gaseous LaCl3(py) (name: trichloro(pyridine)lanthanum) was studied in ωB97X-D3(BJ), where its shortest distance from the central lanthanum atom to a ligand chlorine atom equals 2.617 Å, its largest La–Cl separation between centre and ligand equals 2.629 Å, its R_La–N equals 2.584 Å, its smallest chlorine–lanthanum–chlorine angle equals 117 °, its widest Cl–La–Cl angle equals 123 ° and its minimum Cl-La-N angle equals 92 °.
NF3 on a free-standing WSe2 monolayer (molecular adsorption, coverage 0.66 nm⁻²) was studied in RPBE-D3//r²SCAN+rVV10 (remark: not checked against measurements), where its E_ads (negative for stable adsorption) equals -0.12 eV.
Within DD-r²SCAN, the Au_Ga defect in cubic gallium(III) phosphide (energetically preferred configuration in each charge state) (remark: not checked against measurements) is found to have a lowest diagonal component of the elastic dipole tensor in its principal axes, for charge state -1 and a Fermi level at the valence band edge (positive if it swells the crystal) of -2.7 eV, a middle principal elastic dipole moment at charge -1, Fermi level at VBM (sign convention: positive expands the crystal) of 3.4 eV and a largest principal elastic dipole component, q = -1, Fermi level referenced to and set at the VBM (positive sign for lattice dilation) of 3.4 eV.
Within a collision-limit estimate on PBE0-D3(BJ), the gas-phase reaction AlMe2(SiH3) → AlMe2 + SiH3 (remark: not checked against measurements) is found to have a log₁₀ of the upper-bound high-pressure-limit rate coefficient in s⁻¹ at 200 °C of -13.9, a log₁₀ of the upper-bound high-pressure-limit rate coefficient in s⁻¹ at 300 °C of -8.4 and a log₁₀ of the upper-bound high-pressure-limit rate coefficient in s⁻¹ at 400 °C of -4.6.
Within ωB97M-V//ωB97X-D3(BJ), the gas-phase dissociative ionization e⁻ + InH(NMe2) → InH + NMe2⁺ (rearranged) + 2 e⁻ (remark: not checked against measurements) is found to have a thermochemical threshold Eth(0 K) of 6.80 eV.
The ligand transfer F* + BBr3 → Br* + BFBr2, which hands Br to a top Sc atom (originally bonded to 5 F) on ScF3(100) at its fivefold site (1.62 nm² cell) was studied in r²SCAN+rVV10 (remark: this method missed its lab check on barriers; a higher saddle may lie on the way; a lower path may exist; a more strongly bound state lies off this path; the saddle covers only a later part of the step), where its overall activation barrier including product desorption (maximum energy increase from any state to a subsequent one) equals 1.45 eV.
Within HSE06, a missing arsenic atom near the interface of In0.5Ga0.5As coherently grown on InP(001) (In0.5Ga0.5As side of interface 1, d = 6.6 Å, NN = 2 Ga + 2 In) (remark: one site in one model; the defect moves or rebonds away from this site) is found to have a net spin moment, q = -3 of 0.00 Bohr magnetons and a shortest Ga-In internuclear distance across the vacancy with the defect in charge state -3 of 2.66 Å.
Within r2SCAN, an O atom (bonded to 2 Ga and 1 Zn at 1.85 to 1.96 Å) in amorphous Ga-Zn-O with Ga:Zn = 1:1 (defect-free quenched configuration #8) (remark: such values missed their lab check; a learned potential made the glass) is found to have an oxygen-17 quadrupolar coupling C_Q of 5.12 MHz and a η (EFG) of 0.22.
bulk AlSb (F-43m) in which 1.56% of the aluminum sites are occupied by silicon (impurity density 2.7×10²⁰ cm⁻³) (neutral dopants in a periodic supercell, lattice constants fixed at the undoped r2SCAN+rVV10 values, without SOC) was studied in TASK on r²SCAN geometries (remark: not checked against measurements), where its total spin moment per impurity equals 0.82 Bohr magnetons, its on-site magnetic moment of silicon equals 0.13 Bohr magnetons and its magnetization on the sites adjacent to Si equals 0.21 Bohr magnetons.
An I atom (in I3Ti; bonded to Ti, and to 3 Rh of the surface; one of 2 alike) of reacted TiI4 (split into I3Ti (on Rh) and I (on Rh)) on clean Rh(111) (adsorbed at an areal density of 1.01/nm²) was studied in r²SCAN ΔSCF on r²SCAN+rVV10 geometries (remark: its lab check passed, but had no case like this; other products may be lower), where its EB(I 3d5/2) (EF = 0, calibrated to one experimental line) equals 619.82 eV.
Within HSE06, interstitial Cl in MgZnO2 (space group Pmc21) (an ordered alloy) (remark: the guest may have taken a host atom's site) is found to have a nearest-neighbour distance dNN of Cl (neighbour: Zn), charge +1 of 2.36 Å and a nearest-neighbour distance dNN of Cl (neighbour: Zn), charge -1 of 2.33 Å.
A Zn atom (with a share of the trapped electrons; neighbours O at 1.99, 2.01 and 2.09 Å; nearest metal Ga at 2.40 Å; 1.73 Å from the defect) at an O vacancy (charge 0; the missing O was bonded to 1 Ga and 3 Zn; nearest metals Ga at 1.4 Å, Zn at 1.7 Å, Zn at 2.0 Å, Zn at 2.3 Å and Zn at 3.4 Å) in amorphous Ga-Zn-O with Ga:Zn = 1:5 was studied in LAK on r²SCAN geometries (remark: such values missed their lab check; a learned potential made the glass; the sign means little, as η is near 1), where its C_Q (e²qQ/h) of ⁶⁷Zn equals -16.0 MHz and its η (EFG) equals 0.91.
Within HISS, the Li_Ga–Mg_Ga complex in wurtzite gallium(III) nitride (total spin moment of 1 μB in the 0 charge state and 2 μB in the -1 charge state, with a metastable structure in the -1 charge state) (remark: this method missed its lab check) is found to have an E(0/-) - E_VBM of 3.21 eV and an E_CBM - E(0/-) of 0.84 eV.
Within r²SCAN on HSE06 geometries, the Si_Zr–Ta_Zr complex in m-zirconium oxide (charge 0, spin 1/2, about C1 symmetry, nucleus: Zr with 7 O at 2.04 to 2.28 Å, 3.47 Å from the atom with the most spin) (remark: this charge is never the stable one) is found to have a Voronoi spin population of the atom of 0.013 electrons.
a single silver adatom at the B-type step edge, with its triangular microfacet, on titanium (0001) was studied in transition-state theory on PBEsol (remark: the same calculation in r2SCAN+rVV10 missed its lab check on barriers), where its step-edge diffusion hop rate per path along the lower side of the step at 25 °C equals 7e+08 s⁻¹, its step-edge diffusion hop rate per path along the lower side of the step at 100 °C equals 3.1e+09 s⁻¹, its step-edge diffusion hop rate per path along the lower side of the step at 250 °C equals 1.7e+10 s⁻¹ and its step-edge diffusion hop rate per path along the lower side of the step at 400 °C equals 4.5e+10 s⁻¹.
C_O + H near the interface of amorphous Al2O3 on amorphous InGa3Zn2O8 (a-InGa3Zn2O8 side of interface 1, d = 1.0 Å) was studied in HISS (remark: one site in one model; includes a wider rearrangement of the stack; the passivant doesn't stay bonded at the defect; its depth differs with its charge; not checked against measurements), where its binding energy of H relative to a free H atom (positive if bound), charge state +2 before and after binding equals 2.94 eV.